Calculated properties

Calculations on a C atom (bonded to O and Co, and to N of the surface) of intact adsorbed CoCp(CO)2 on bare AlN(10-10) (coverage 1.08 per nm²) with r²SCAN on r²SCAN+rVV10 geometries yield a Bader charge of C (ground state) of 1.14 e.
Calculations on the reaction NH3(g) → NH2* + H* (dissociative adsorption; NH2 goes to the Ga atom and H to the N atom) at two top atoms that face each other across a trough (bare Ga and bare N) on clean GaN(10-10) (1.32 nm² cell) with transition-state theory on HSE06-D3(BJ)//r²SCAN+rVV10 (remark: r2SCAN+rVV10 missed its lab check on barriers) yield a log10 of the rate constant of crossing the barrier in s⁻¹ (from the adsorbed state, 700 °C) of 12.4, a log10 of the rate constant of crossing the barrier in s⁻¹ (from the adsorbed state, 900 °C) of 12.5 and a log10 of the rate constant of crossing the barrier in s⁻¹ (from the adsorbed state, 1100 °C) of 12.6.
With HSE06 ΔSCF on r²SCAN+rVV10 geometries, we obtain for a Ta atom (bonded to 5 Cl, and to F of the surface) of intact adsorbed TaCl5 on Si(100)-(2×1), with one F on each dimer atom (coverage 0.85 per nm²) (remark: its lab check passed, but had no case like this; its calibration, in a metal, may not carry over; less sure, as electrons probably drifted into a level that the hole pulls down; less sure for a transition metal in a compound) a core-level Ta 4f7/2 binding energy (from the vacuum level of the adsorbate-free surface, calibrated to one measured line) of 32.85 eV.
Calculations on a Ga atom (bonded to 3 N at 1.95 to 2.07 Å and 1 Si at 2.40 Å; 1.8 Å from the defect's centre; 0.6 Å into the Al0.25Ga0.75N from the interface at the metal face (0001) of Al0.25Ga0.75N) at an N vacancy (charge -1; 1.2 Å into the amorphous Si3N4 from the interface at the metal face (0001) of Al0.25Ga0.75N) in a stack of Si₃N₄ on the polar planes of Al₀.₂₅Ga₀.₇₅N with PBEsol ΔSCF on HSE06 geometries (remark: atoms' shifts narrowly missed their lab check; one small model of the interface) yield a core-level Ga 2p binding-energy shift (relative to the mean line inside the Al0.25Ga0.75N without the defect) of -0.66 eV, an initial-state part of the Ga 2p shift (relative to the mean line inside the Al0.25Ga0.75N without the defect) of -0.36 eV and a final-state (screening) part of the Ga 2p shift (relative to the mean line inside the Al0.25Ga0.75N without the defect) of -0.30 eV.
With r²SCAN, we obtain for P on O's site in rhombohedral YOF (R-3m) a Bader charge of the P atom (defect charge +7) of 3.90 e.
Calculations on the band of the antisymmetric C-H stretch of CH3 bonded to Si (6 modes per cell) at the reacting site before the step O-SiMe3* + InMe3 → O-InMe2* + SiMe4 (earlier: SiMe3(NMe2) binds at O-H and loses NMe2 as HNMe2) on α-cristobalite SiO2(101) with 4.9 single silanols per nm² (1.6 nm² cell) with rev-vdW-DF2 yield a mean length of the stretching bonds of 1.103 Å.
With r²SCAN, we obtain for Hf_In-Al_In in c-In₂O₃ (charge +1, on the In site with 6 O at 2.18 Å and the In site with 6 O at 2.13 to 2.23 Å) a Bader charge of O (one atom 3.8 Å from the defect's centre, the higher in value of 2 sorts there) of -1.32 e, a Bader charge of In (one atom 3.9 Å from the defect's centre) of 1.94 e, a Bader charge of In (one atom 4.5 Å from the defect's centre) of 1.92 e, a Bader charge of In (one atom 4.6 Å from the defect's centre) of 1.92 e and a Bader charge of In (one atom 5.3 Å from the defect's centre) of 1.94 e.
Calculations on aqueous H₂O₂ oxidation of Si–H in SiH₂(SiH₃)-H with NH₃ present, a cluster model of Si (3 further explicit waters, etchant at 1 mol/L, its parts already together, multistep oxidation) with ωB97M-V/C-PCM//B3LYP-D4 (remark: this method missed its lab check) yield a Gibbs energy barrier at 25 °C (largest rise from the reactants or any minimum reached first) of 115.4 kJ/mol and a log10 of the Eyring rate per bond in s⁻¹ (25 °C, 1 mol/L of preassociated etchant) of -7.4.
With ωB97M-V//ωB97X-D3(BJ), we obtain for the gas-phase dissociative ionization e⁻ + Co(CO)2(NO)(PMe3) → Co(CO)2(PMe3) + NO⁺ + 2 e⁻ (remark: not checked against measurements; far from the other functionals; spin-contaminated) a thermochemical threshold energy at 0 K of 11.16 eV.
With RPBE//rev-vdW-DF2, we obtain for Al(Me-amd)Cl adsorbed on Al/Cu-terminated θ-CuAl2(101) (Me-amd: N,N'-dimethylacetamidinate) (remark: the same calculation in rev-vdW-DF2 missed its lab check) a formation energy (against Al(s), CH4(g), NH3(g), HCl(g) and H2(g)) of 3.15 eV.
Calculations on a tetragonal P4mm PbZr₀.₅Ti₀.₅O₃(001) slab between two Rh-terminated RhAl(001) contacts held at the same potential (17 cation planes thick, ending in PbO, ordered alloy, CsCl-type RhAl strained to fit the film, abrupt single-domain model, at the interface that the polarization points toward) with r²SCAN+rVV10 (remark: not checked against measurements; the electrode is strained by up to 5.2%) yield an areal density of contacts from the film's Pb to the electrode's Rh of 6.3 per nm², a shortest length of contacts from the film's Pb to the electrode's Rh of 2.57 Å and a mean length of contacts from the film's Pb to the electrode's Rh of 2.57 Å.
With r²SCAN with half a core hole, we obtain for an O atom (neighbours In at 2.04 Å (which has 6 O), In at 2.07 Å (5 O), In at 2.18 Å (6 O)) in amorphous mixed oxide of indium, gallium and zinc in the atomic proportions 4:1:1 (defect-free, quenched sample 6, 1 eV broadening, energy scale calibrated to ZnO's measured peak) (remark: not checked against measurements; a learned potential made the glass) a peak cross-section of the O K-edge absorption (1st of 2 peaks) of 1.30 Mb and a peak cross-section of the O K-edge absorption (2nd of 2 peaks) of 0.99 Mb.
With r²SCAN, we obtain for Ag diffusion along the coincidence-site-lattice interface between Cu(111) and Ti(0001) (matched at 4:3 surface cells, rotated by 30°, Ti strained by -0.6% and -0.6%) (remark: this method missed its lab check; an idealized interface; may depend on the cell's width) a migration barrier of the Ag interstitial or interstitialcy (along [-101]) of 0.99 eV and a migration barrier of the Ag interstitial or interstitialcy (along [1-21]) of 0.99 eV.
With ωB97X-D3(BJ), we obtain for the gas-phase protolysis PtF5I + HI → PtF4I2 + HF a Pt-I distance (new bond in the first product) of 2.54 Å, a Pt-I Mayer bond order (new bond in the first product) of 0.66, a Hirshfeld charge on the Pt in the first product of 0.54 e, a H-F distance (new bond in the second product) of 0.93 Å and a H-F Mayer bond order (new bond in the second product) of 0.97.
Calculations on a Pca2_1 HfO₂ (101) slab in vacuum (8 cation layers) (polar axis c, at -1.5% biaxial strain, bare) with HSE06 on r²SCAN+rVV10 geometries (remark: not checked against measurements) yield an energy of the equally strained crystal that it was cut from relative to the bulk monoclinic (P21/c) phase without strain of 95.0 meV per cation.
Calculations on Sr₅Ti₄O₁₃:Ca (Ruddlesden-Popper structure, 2 Ca in place of Sr per 2 f.u.) (lowest arrangement found, stress-free, space group Cc, the ideal Ruddlesden-Popper cell's axes a ≤ b) with PBEsol on r²SCAN+rVV10 geometries (remark: this method missed its lab check) yield an optical permittivity along a of 5.84, an optical permittivity along b of 5.84 and an optical permittivity along c of 5.66.
Calculations on Zr impurity at the fcc-Cu Σ13(510)[001] STGB (one solute atom per 0.98 nm²) with GGA-PBEsol (remark: only its sign in r2SCAN was checked against measurements) yield a Rice-Wang change in the work of separation per solute atom (negative if embrittling) (solute left where the cleavage finds it) of 1.41 eV.
Calculations on Nb substituting for W in amorphous W₄N (mean over sites) with RPBE on r²SCAN geometries (remark: not checked against measurements; a learned potential made the glass) yield a substitution energy (against bulk Nb and bulk W) of -0.32 eV.
Calculations on β-Si₃N₄(101̄0) with 4.5 NH₂ and 4.5 NH per nm², after adsorbing 1.5 HF per nm² (1.32 nm² cell) with rev-vdW-DF2//r²SCAN+rVV10 yield a shift of the vacuum level from the unmodified surface (against the potential deep in the slab) of 0.18 eV.
With rev-vdW-DF2//r²SCAN+rVV10, we obtain for the reaction O-H* + O-AlMeCl* → (O)2AlCl* + CH4 (later ligand exchange; following O-H* + AlMe2Cl → O-AlMeCl* + CH4; the grafted Al is bonded to one O and one OH of the surface) on hydroxylated hexagonal-phase La₂O₃ (0001) (OH coverage = 10.0 nm⁻²) (1.20 nm² cell) (remark: not checked against measurements) a reaction energy (to the separated products) of 0.36 eV, a reaction energy (to the separated products, at the best site found) of -0.49 eV and a reaction energy (to the adsorbed products, before desorption) of 0.82 eV.
With optB88-vdW//rev-vdW-DF2, we obtain for the SiH₃Cl* → SiH₃* + Cl* step on Co/Si-terminated CoSi(100) carrying 3.2 preadsorbed N,N'-dimethylacetamidinate (Me-amd) ligands per nm² (1.56 nm² cell, Me-amd: N,N'-dimethylacetamidinate) (remark: the same calculation in rev-vdW-DF2 missed its lab check on clean surfaces' barriers; the layer has a lower arrangement that the search missed) an energy of the transition state relative to the gas-phase reactant of 0.04 eV.
With r²SCAN on HSE06 geometries, we obtain for Ca on Ga's site next to F on O's site in beta-Ga2O3 (C2/m) (charge +1, spin 1/2, on the O site with 3 Ga at a mean 1.91 Å and the Ga site with 6 O at a mean 2.00 Å, about C1 symmetry, nucleus: O with 3 Ga at 1.84 to 1.97 Å, 2.79 Å from the atom with the most spin) a quadrupole coupling eQVzz/h of ¹⁷O of 3.39 MHz and a net spin on the atom (in its Voronoi cell) of 0.102 electrons.
Calculations on a Ga atom (neighbours O at 1.92, 1.95, 2.06 and 2.09 Å; H at 1.54 Å; nearest metal Ga at 3.02 Å; 1.54 Å from the defect) at an O vacancy holding one H (charge -1; as H on metal; the missing O was bonded to 3 Ga; nearest metals Ga at 1.6 Å, Ga at 1.7 Å, Ga at 2.1 Å, Ga at 3.2 Å and Ga at 3.6 Å) in Ga-Zn-O in the amorphous phase (Ga:Zn at. ratio 5:1) with HSE06 on r²SCAN geometries (remark: such values missed their lab check; a learned potential made the glass; metals trap two of the electrons; the sign means little, as η is near 1) yield a quadrupole coupling C_Q of ⁷¹Ga of 22.4 MHz and a field-gradient asymmetry η of 0.97.
With ωB97M-V/C-PCM//B3LYP-D4, we obtain for Si-Ge bond oxidation in SiGe (modeled as a SiF₃-Ge(GeH₃)₃ cluster) by peracetic acid (PAA) in aqueous solution (3 further explicit waters, etchant at 1 mol/L, multistep oxidation) (remark: this method missed its lab check) a Gibbs energy of the reactant complex relative to the separated reactants (25 °C) of 32.0 kJ/mol, a Gibbs energy of the first transition state relative to the separated reactants (Si-O forms and H transfer, 25 °C) of 44.0 kJ/mol, a Gibbs energy of the first intermediate relative to the separated reactants (adduct, 25 °C) of 48.5 kJ/mol, a Gibbs energy of the second transition state relative to the separated reactants (Si-O forms, 25 °C) of 70.8 kJ/mol, a Gibbs energy of the second intermediate relative to the separated reactants (adduct, 25 °C) of 35.3 kJ/mol and a Gibbs energy of the third transition state relative to the separated reactants (Ge-O forms, Si-Ge breaks and O-O breaks, 25 °C) of 58.8 kJ/mol.